DFT results

1. Y₃Cu₂Al [#123], neutral yttrium vacancy defect (Vac_Y) (14-fold site), 24-atom simulation cell: PBEsol density of states within about 0.4 eV of the Fermi level 0.705 states/eV per atom
2. BeZn₃S₄ [#215], cadmium substituting for zinc (Cd_Zn), substitution level 1/12: PET-OMat-S (machine-learned potential) substitution energy 0.57 eV
3. BaCdS₂ [#62], gold substituting for cadmium (Au_Cd), substitution level 1/8: PBEsol lattice constant a 7.056 Å, lattice constant b 4.185 Å, lattice constant c 13.77 Å, mean distance from the doped site to its 5 nearest neighbours 2.708 Å, change in volume per atom -0.947 %
4. CsCuCdSe2 [C2/m], neutral Cu vacancy, 30-atom cell, from the pure elements: optPBE-vdW (remark: doubtful: it includes the strain energy of another functional's geometry) formation energy 1.05 eV